{"compound": "Fe2MoO6", "space_group": "Aea2", "method": "r2SCAN+U", "E_f [eV atom⁻¹]": -1.70}
{"compound": "TlSbO3", "space_group": "R-3", "method": "DFT-r2SCAN", "E_f [eV atom⁻¹]": -1.40}
{"compound": "Nb6Mn6ZnGaSi4", "space_group": "C2/m", "method": "DFT-r2SCAN", "E_f [eV atom⁻¹]": -0.41}
{"compound": "Co4Pd6Pt4Be", "space_group": "I4/mmm", "method": "DFT-r2SCAN", "E_f [eV atom⁻¹]": -0.15}